crystal  symmetry  method  result
K2NaInBr4  P2/m  r2SCAN+rVV10  effective mass of electrons 0.63 m₀
Be2Sn2As3P  C2  r2SCAN  stiffness coefficient c11 133 GPa; stiffness coefficient c12 46.6 GPa; stiffness coefficient c13 31.2 GPa; stiffness coefficient c22 117 GPa; stiffness coefficient c23 48.2 GPa; stiffness coefficient c33 133 GPa
MgGe4V8O16F8  P1, No. 1  r2SCAN+U  formation enthalpy -2.5 eV/atom
Fr3P  P63/mmc  r2SCAN+rVV10  average Bader volume per Fr atom 47.1 Å^3; average Bader volume per P atom 50.6 Å^3